Computed values

When Zn2CrS4 (C2/m) is calculated with r2SCAN+rVV10, the max. atomic moment is 2.78 Bohr magnetons, the Js is 0.00 T and the energy of the lowest non-ferromagnetic order relative to the ferromagnetic state is -10 meV per magnetic atom. When Co6 Ga6 Sc1 (Immm, No. 71) is calculated with PBEsol (remark: the magnetic order is undecided), the max. atomic moment is 0.61 Bohr magnetons, the Js is 0.19 T, the magnitude of the spin polarisation P at the Fermi energy is 52 % and the energy of the lowest non-ferromagnetic order relative to the ferromagnetic state is 3 meV per magnetic atom. When Sc2FeRh5B2 (P4/mbm) is calculated with r²SCAN, the max. atomic moment is 3.47 Bohr magnetons, the Js is 0.42 T, the magnitude of the spin polarisation P at the Fermi energy is 8 % and the energy of the lowest non-ferromagnetic order relative to the ferromagnetic state is 47 meV per magnetic atom. In the lab, it shows a saturation moment per atom of 0.33 μB (ordered Ti3Co5B2 type, maximum measured value). We ran r2SCAN+U on Al1 O4 Ti2 (Fd-3m, No. 227) and found that its max. atomic moment is 0.94 Bohr magnetons, its Js is 0.00 T and its energy of the lowest non-ferromagnetic order relative to the ferromagnetic state is -30 meV per magnetic atom. We ran r2SCAN+U+rVV10 on Cd1 Mn2 O6 W1 (P-1, No. 2) and found that its max. atomic moment is 4.12 Bohr magnetons, its Js is 0.00 T and its energy of the lowest non-ferromagnetic order relative to the ferromagnetic state is -7.8 meV per magnetic atom. When Mn4 N3 (P4/mmm, No. 123) is calculated with r²SCAN, the max. atomic moment is 3.40 Bohr magnetons, the Js is 0.01 T, the magnitude of the spin polarisation P at the Fermi energy is 1 % and the energy of the lowest non-ferromagnetic order relative to the ferromagnetic state is -226 meV per magnetic atom. When NiPdCu2 (P4/mmm) is calculated with r²SCAN, the max. atomic moment is 0.64 Bohr magnetons, the Js is 0.00 T, the magnitude of the spin polarisation P at the Fermi energy is 0.00 % and the energy of the lowest non-ferromagnetic order relative to the ferromagnetic state is -11 meV per magnetic atom. When Cr3 Ni3 Pd1 (Cmcm, No. 63) is calculated with r²SCAN, the max. atomic moment is 2.80 Bohr magnetons and the energy of the lowest non-ferromagnetic order relative to the ferromagnetic state is -409 meV per magnetic atom. When Fe1 Nb5 O14 (C2/m, No. 12) is calculated with r²SCAN, the max. atomic moment is 3.83 Bohr magnetons, the Js is 0.00 T and the energy of the lowest non-ferromagnetic order relative to the ferromagnetic state is -121 meV per magnetic atom. We ran r²SCAN on Co2 Cr1 Nb1 (F-43m, No. 216) and found that its max. atomic moment is 2.08 Bohr magnetons, its Js is 1.11 T, its magnitude of the spin polarisation P at the Fermi energy is 65 % and its energy of the lowest non-ferromagnetic order relative to the ferromagnetic state is 69 meV per magnetic atom. When Ca4 Co1 Ni3 O24 Si8 (P2, No. 3) is calculated with r2SCAN+U, the max. atomic moment is 2.63 Bohr magnetons, the Js is 0.03 T and the energy of the lowest non-ferromagnetic order relative to the ferromagnetic state is -2 meV per magnetic atom. We ran r2SCAN+U on NiMnTi2O6 (R3) and found that its max. atomic moment is 4.13 Bohr magnetons, its Js is 0.33 T and its energy of the lowest non-ferromagnetic order relative to the ferromagnetic state is -24 meV per magnetic atom.